Q: What does HSE06 on r2SCAN geometries give for an O atom (neighbours Zn at 1.90 Å (which has 4 O), Zn at 1.98 Å (4 O), Zn at 2.01 Å (4 O), Zn at 2.04 Å (4 O); 2.97 Å from the defect) at an O vacancy holding one H (charge +1; as H on metal; the missing O was bonded to 2 In and 2 Zn; nearest metals In at 1.9 Å, In at 2.4 Å, Zn at 2.8 Å, Zn at 2.8 Å and Zn at 3.0 Å) in a-InGaZnO₄ cooled at a rate of 270 × 10¹² K/s (remark: such values missed their lab check; a learned potential made the glass)?
A: The electric quadrupole coupling constant C_Q of the O-17 nucleus is 0.92 MHz and the electric-field-gradient (EFG) asymmetry η is 0.72.